CuNbP2 (R-3m) | PET-MAD-S 1.6 (machine-learned potential) (remark: doubtful: it relaxed to a cell whose proportions differ from the given one's by over 8%) | elastic modulus C11: 165.4 GPa | elastic modulus C12: 83.48 GPa | elastic modulus C13: 118.6 GPa | elastic modulus C33: 169.6 GPa | elastic modulus C44: -11.34 GPa
PbCdMg₂ (F4̄3m) | PET-OMat-S (machine-learned potential) | elastic modulus C11: 37.30 GPa | elastic modulus C12: 43.75 GPa | elastic modulus C44: 11.74 GPa
Ba2CaTeO6 (I4/m) | PBE (remark: doubtful: the cell is unstable against strain in DFT) | elastic modulus C11: 182.0 GPa | elastic modulus C12: 69.89 GPa | elastic modulus C13: 60.48 GPa | elastic modulus C33: 193.0 GPa | elastic modulus C44: -21.25 GPa
MoKAsCl₂ (P6̄m2) | PET-OMat-S (machine-learned potential) | elastic modulus C11: 62.32 GPa | elastic modulus C12: 61.89 GPa | elastic modulus C13: 19.02 GPa | elastic modulus C33: 72.64 GPa | elastic modulus C44: 16.87 GPa